First-principles data

According to r2SCAN ΔSCF on r2SCAN+rVV10 geometries, a surface Si atom (bonded to 3 Si, and to N of the adsorbate; 0.4 Å below the adsorbate-free surface's top heavy atom; one of 2 alike) beside intact adsorbed Zr(NMe2)4 on bare Si(100) in the p(2×2) buckled-dimer reconstruction (0.85 nm⁻² coverage) (remark: its lab check passed, but had no case like this) has a Si 2p3/2 core ionization energy (relative to the vacuum level of the surface with no adsorbate, calibrated using one experimental peak) of 104.74 eV, a Si 2p3/2 CLS relative to the substrate component of 0.49 eV, an initial-state Si 2p3/2 chemical shift referenced to the substrate signal of 0.35 eV and a Si 2p3/2 XPS shift due to final-state effects, measured from the substrate's own peak of 0.14 eV.
At the PBEsol ΔSCF on r2SCAN+rVV10 geometries level, a Si atom (in C4H12NO3Si; bonded to N and 2 C, and to O of the surface) of the adsorbed product of the step O-SiMe2(NMe2)* + O3 → O-SiMe2(NMeCH2-OOOH)* (earlier: SiMe2(NMe2)2 binds at O-H and loses NMe2 as HNMe2) on α-cristobalite SiO2(101) with 4.9 single silanols per nm² (coverage 0.61 per nm²) (remark: its lab check passed, but had no case like this; the product may have lower forms) shows a Si 2p3/2 core ionization energy (relative to the vacuum level of the surface with no adsorbate, calibrated using one experimental peak) of 107.05 eV and a Si 2p3/2 CLS relative to the substrate component of -1.35 eV.